Simulation summary

Compound, Space group, Theory, Result
TaCo4Ir, F-43m, r2SCAN, plasma frequency 3.16 eV; rms band velocity at the Fermi level 2.27 ×10⁵ m/s; resistivity–mean free path product (ρλ) 14.1 ×10⁻¹⁶ Ω m²; charge-current spin polarization P_j 48 %
In3Au2Sr2, #12, r2SCAN, plasma frequency 4.33 eV; rms band velocity at the Fermi level 5.99 ×10⁵ m/s; resistivity–mean free path product (ρλ) 18.0 ×10⁻¹⁶ Ω m²; plasma frequency along the direction where it is lowest 3.27 eV; largest intraband plasma frequency 5.02 eV; ρλ along the most favorable axis 14.7 ×10⁻¹⁶ Ω m²
Rh5Co, #123, r2SCAN, plasma frequency 6.12 eV; rms band velocity at the Fermi level 4.10 ×10⁵ m/s; resistivity–mean free path product (ρλ) 5.82 ×10⁻¹⁶ Ω m²; plasma frequency along the direction where it is lowest 3.67 eV; largest intraband plasma frequency 7.03 eV; ρλ along the most favorable axis 4.47 ×10⁻¹⁶ Ω m²
Sc3Si5, #43, r2SCAN, plasma frequency 3.19 eV; rms band velocity at the Fermi level 4.39 ×10⁵ m/s; resistivity–mean free path product (ρλ) 23.1 ×10⁻¹⁶ Ω m²; plasma frequency along the direction where it is lowest 2.55 eV; largest intraband plasma frequency 3.77 eV; ρλ along the most favorable axis 18.1 ×10⁻¹⁶ Ω m²
SnNi6Zr, #123, r2SCAN, plasma frequency 2.69 eV; rms band velocity at the Fermi level 3.85 ×10⁵ m/s; resistivity–mean free path product (ρλ) 28.2 ×10⁻¹⁶ Ω m²; plasma frequency along the direction where it is lowest 2.63 eV; largest intraband plasma frequency 2.72 eV; ρλ along the most favorable axis 26.8 ×10⁻¹⁶ Ω m²
Zn4Pt2La3, #12, r2SCAN, plasma frequency 3.88 eV; rms band velocity at the Fermi level 4.53 ×10⁵ m/s; resistivity–mean free path product (ρλ) 16.4 ×10⁻¹⁶ Ω m²; plasma frequency along the direction where it is lowest 3.43 eV; largest intraband plasma frequency 4.25 eV; ρλ along the most favorable axis 14.7 ×10⁻¹⁶ Ω m²
Sc2RuGa2, C2/m, r2SCAN, plasma frequency 2.88 eV; rms band velocity at the Fermi level 3.85 ×10⁵ m/s; resistivity–mean free path product (ρλ) 26.5 ×10⁻¹⁶ Ω m²; plasma frequency along the direction where it is lowest 1.40 eV; largest intraband plasma frequency 4.45 eV; ρλ along the most favorable axis 12.6 ×10⁻¹⁶ Ω m²
Zr2NbPt, P4/mmm, r2SCAN, plasma frequency 5.35 eV; rms band velocity at the Fermi level 5.31 ×10⁵ m/s; resistivity–mean free path product (ρλ) 9.48 ×10⁻¹⁶ Ω m²; plasma frequency along the direction where it is lowest 4.46 eV; largest intraband plasma frequency 5.74 eV; ρλ along the most favorable axis 8.25 ×10⁻¹⁶ Ω m²
Cu6RhLi, #187, r2SCAN, plasma frequency 4.36 eV; rms band velocity at the Fermi level 4.48 ×10⁵ m/s; resistivity–mean free path product (ρλ) 12.3 ×10⁻¹⁶ Ω m²; plasma frequency along the direction where it is lowest 4.22 eV; largest intraband plasma frequency 4.63 eV; ρλ along the most favorable axis 11.3 ×10⁻¹⁶ Ω m²
Sn3Sr7O2, #65, r2SCAN, plasma frequency 1.48 eV; rms band velocity at the Fermi level 2.59 ×10⁵ m/s; resistivity–mean free path product (ρλ) 68.3 ×10⁻¹⁶ Ω m²; plasma frequency along the direction where it is lowest 1.21 eV; largest intraband plasma frequency 1.81 eV; ρλ along the most favorable axis 43.7 ×10⁻¹⁶ Ω m²
CuFeSc4, #123, r2SCAN, plasma frequency 2.92 eV; rms band velocity at the Fermi level 2.75 ×10⁵ m/s; resistivity–mean free path product (ρλ) 17.6 ×10⁻¹⁶ Ω m²; plasma frequency along the direction where it is lowest 1.40 eV; largest intraband plasma frequency 3.44 eV; ρλ along the most favorable axis 13.2 ×10⁻¹⁶ Ω m²
BaLaIn, P4/nmm, r2SCAN, plasma frequency 2.10 eV; rms band velocity at the Fermi level 3.75 ×10⁵ m/s; resistivity–mean free path product (ρλ) 45.5 ×10⁻¹⁶ Ω m²; plasma frequency along the direction where it is lowest 1.11 eV; largest intraband plasma frequency 2.45 eV; ρλ along the most favorable axis 33.8 ×10⁻¹⁶ Ω m²
Ru4NbHf5, #123, r2SCAN, plasma frequency 4.09 eV; rms band velocity at the Fermi level 5.14 ×10⁵ m/s; resistivity–mean free path product (ρλ) 16.1 ×10⁻¹⁶ Ω m²; plasma frequency along the direction where it is lowest 2.96 eV; largest intraband plasma frequency 4.56 eV; ρλ along the most favorable axis 12.8 ×10⁻¹⁶ Ω m²
IrYLaGe2, #12, r2SCAN, plasma frequency 2.68 eV; rms band velocity at the Fermi level 3.64 ×10⁵ m/s; resistivity–mean free path product (ρλ) 26.9 ×10⁻¹⁶ Ω m²; plasma frequency along the direction where it is lowest 2.07 eV; largest intraband plasma frequency 3.23 eV; ρλ along the most favorable axis 20.9 ×10⁻¹⁶ Ω m²
GaV2Ti, #63, r2SCAN, plasma frequency 2.68 eV; rms band velocity at the Fermi level 2.03 ×10⁵ m/s; resistivity–mean free path product (ρλ) 15.1 ×10⁻¹⁶ Ω m²; plasma frequency along the direction where it is lowest 1.89 eV; largest intraband plasma frequency 3.47 eV; ρλ along the most favorable axis 9.61 ×10⁻¹⁶ Ω m²
IrRhGe2, #31, r2SCAN, plasma frequency 4.71 eV; rms band velocity at the Fermi level 5.27 ×10⁵ m/s; resistivity–mean free path product (ρλ) 12.3 ×10⁻¹⁶ Ω m²; plasma frequency along the direction where it is lowest 3.03 eV; largest intraband plasma frequency 6.27 eV; ρλ along the most favorable axis 7.52 ×10⁻¹⁶ Ω m²